Calculated properties

1. CaLa2Fe3Ru3Ge6 (space group I-4m2): r²SCAN net magnetic moment μ 0.00 μ_B/atom
2. Fe8O9(OH)6 (space group C2, #5): r2SCAN+U+rVV10 maximum atomic magnetic moment μ_max 3.97 Bohr magnetons